Q: What does our DFT code (r2SCAN) give for +2.5%-strained 3C-SiC(111) with 66.7% F and 33.3% Cl coverage on its Si face?
A: The ionisation potential is 7.62 eV.

Q: What does VASP (HSE06) give for strained Si(111) (−3%) functionalized with ⅔ monolayer of H and ⅓ monolayer of F?
A: The ionisation potential is 5.38 eV and the electron affinity is 4.59 eV.